{"compound": "gaseous ZrCpMe3", "system": "name: (cyclopentadienyl)trimethylzirconium", "method": "binary-encounter-Bethe (BEB) theory on G0W0 levels//ωB97X-D3(BJ)", "remark": "not checked against measurements", "electron-impact ionization rate constant (Maxwellian EEDF, T_e = 2 eV) [m³/s]": 1.1e-15, "electron-impact ionization rate constant (Maxwellian EEDF, T_e = 3 eV) [m³/s]": 7.6e-15, "electron-impact ionization rate constant (Maxwellian EEDF, T_e = 5 eV) [m³/s]": 4.4e-14, "electron-impact ionization rate constant (Maxwellian EEDF, T_e = 10 eV) [m³/s]": 2.1e-13}